Calculated properties

We ran r2SCAN+D3(BJ) on C14H8O2 (space group P21/c) (at 1 GPa) (remark: doubtful) and found that its hole effective mass m_h* harmonically averaged over directions is 3.610 m0.

When MnC18N5H16O4 (space group P-1) (+4.5% uniaxial strain along [001]) is calculated with rVV10, the frequency of the lowest Γ-point optical mode (negative values denote imaginary frequencies) is 33.22 cm-1.

When Li5AgO4 (space group C2/m) is calculated with DFT (PBEsol) (remark: doubtful), the hole effective mass m_h* harmonically averaged over directions is 3.972 m0.

When Cd5HgO6 (space group C2/m) (-0.8% biaxial strain in the (001) plane) is calculated with DFT (PBEsol), the volume is 13.2 Å^3/atom.